First-principles data

At the r2SCAN level, LiZrPt₂ (No. 123) shows a share of sunlight that a flat surface absorbs of 45 %, a plasmonic quality −ε1/ε2 at 350 nm of 0.01, a reflectance at 350 nm of 46 %, a transmittance of daylight through a film 10 nm thick of 23 %, a contrast of the reflectance between polarisations at 350 nm of 5 points and a ratio of the second-greatest to the greatest of the three principal plasma energies of 1.
At the r2SCAN+rVV10 level, BaNiSi (No. 62) shows a share of sunlight that a flat surface absorbs of 52 %, a plasmonic quality −ε1/ε2 at 633 nm of 0.00, a reflectance at 633 nm of 45 %, a transmittance of daylight through a film 10 nm thick of 43 % and a contrast of the reflectance between polarisations at 633 nm of 27 points.
According to r2SCAN+rVV10, moncheite (PtTe₂) has a share of sunlight that a flat surface absorbs of 38 %, a plasmonic quality −ε1/ε2 at 633 nm of 0.07, a reflectance at 633 nm of 61 %, a transmittance of daylight through a film 10 nm thick of 16 %, a contrast of the reflectance between polarisations at 633 nm of 9 points and a mean ε2 of the transitions between bands from 800 to 2500 nm of 36.8.
According to r2SCAN, PtCd (No. 123) has a share of sunlight that a flat surface absorbs of 35 %, a plasmonic quality −ε1/ε2 at 633 nm of 0.39, a reflectance at 633 nm of 60 %, a transmittance of daylight through a film 10 nm thick of 31 %, a contrast of the reflectance between polarisations at 633 nm of 13 points and a ratio of the second-greatest to the greatest of the three principal plasma energies of 0.82.
At the r2SCAN level, SrLuPt₂P₂ (No. 164) shows a share of sunlight that a flat surface absorbs of 48 %, a plasmonic quality −ε1/ε2 at 532 nm of 0.09, a reflectance at 532 nm of 42 %, a transmittance of daylight through a film 10 nm thick of 49 %, a contrast of the reflectance between polarisations at 532 nm of 28 points and a ratio of the second-greatest to the greatest of the three principal plasma energies of 1.
At the r2SCAN level, ScTiPt2 (Fm-3m) shows a share of sunlight that a flat surface absorbs of 37 %, a plasmonic quality −ε1/ε2 at 633 nm of 1.28, a reflectance at 633 nm of 70 %, a transmittance of daylight through a film 10 nm thick of 59 %, a contrast of the reflectance between polarisations at 633 nm of 0 points and a ratio of the second-greatest to the greatest of the three principal plasma energies of 1.
According to r2SCAN, BaCdIn3 (I-4m2) has a share of sunlight that a flat surface absorbs of 40 %, a plasmonic quality −ε1/ε2 at 250 nm of 1.30, a reflectance at 250 nm of 64 %, a transmittance of daylight through a film 10 nm thick of 19 %, a contrast of the reflectance between polarisations at 250 nm of 13 points and a ratio of the second-greatest to the greatest of the three principal plasma energies of 1.
At the r2SCAN level, YAgSn (No. 186) shows a share of sunlight that a flat surface absorbs of 50 %, a plasmonic quality −ε1/ε2 at 633 nm of 0.00, a reflectance at 633 nm of 59 %, a transmittance of daylight through a film 10 nm thick of 18 %, a contrast of the reflectance between polarisations at 633 nm of 5 points and a mean ε2 of the transitions between bands from 800 to 2500 nm of 11.8.
According to r2SCAN, Na₃RhSi (No. 129) has a share of sunlight that a flat surface absorbs of 38 %, a plasmonic quality −ε1/ε2 at 633 nm of 0.88, a reflectance at 633 nm of 61 %, a transmittance of daylight through a film 10 nm thick of 55 %, a contrast of the reflectance between polarisations at 633 nm of 2 points and a mean ε2 of the transitions between bands from 800 to 2500 nm of 21.6.
According to r2SCAN, GaAl₂ (No. 139) has a share of sunlight that a flat surface absorbs of 9 %, a plasmonic quality −ε1/ε2 at 633 nm of 2.02, a reflectance at 633 nm of 90 %, a transmittance of daylight through a film 10 nm thick of 6 %, a contrast of the reflectance between polarisations at 633 nm of 6 points and a ratio of the second-greatest to the greatest of the three principal plasma energies of 1.
At the r2SCAN+rVV10 level, 1T-ZrTe₂ shows a share of sunlight that a flat surface absorbs of 57 %, a plasmonic quality −ε1/ε2 at 633 nm of 0.25 and a reflectance at 633 nm of 49 %.
At the r2SCAN level, CsTaNbTe₄ (No. 25) shows a share of sunlight that a flat surface absorbs of 70 %, a plasmonic quality −ε1/ε2 at 633 nm of 0.00, a reflectance at 633 nm of 31 % and a transmittance of daylight through a film 10 nm thick of 54 %.
At the r2SCAN level, Ti₃Pt₅ (No. 72) shows a share of sunlight that a flat surface absorbs of 45 %, a plasmonic quality −ε1/ε2 at 633 nm of 0.00, a reflectance at 633 nm of 52 %, a transmittance of daylight through a film 10 nm thick of 17 %, a contrast of the reflectance between polarisations at 633 nm of 3 points and a ratio of the second-greatest to the greatest of the three principal plasma energies of 0.87.
At the r2SCAN+rVV10 level, Li2HgIn2 (I4/mmm) shows a share of sunlight that a flat surface absorbs of 20 %, a plasmonic quality −ε1/ε2 at 633 nm of 1.14, a reflectance at 633 nm of 79 %, a transmittance of daylight through a film 10 nm thick of 16 %, a contrast of the reflectance between polarisations at 633 nm of 9 points and a ratio of the second-greatest to the greatest of the three principal plasma energies of 1.
At the r2SCAN level, SrMg₂Pt₂ (No. 139) shows a share of sunlight that a flat surface absorbs of 42 %, a plasmonic quality −ε1/ε2 at 633 nm of 0.00, a reflectance at 633 nm of 46 %, a transmittance of daylight through a film 10 nm thick of 30 %, a contrast of the reflectance between polarisations at 633 nm of 9 points and a mean ε2 of the transitions between bands from 800 to 2500 nm of 18.3.
According to r2SCAN+rVV10, CaGaN (No. 129) has a share of sunlight that a flat surface absorbs of 53 %, a plasmonic quality −ε1/ε2 at 1550 nm of 0.97, a reflectance at 1550 nm of 56 %, a transmittance of daylight through a film 10 nm thick of 60 %, a contrast of the reflectance between polarisations at 1550 nm of 63 points and a ratio of the second-greatest to the greatest of the three principal plasma energies of 1.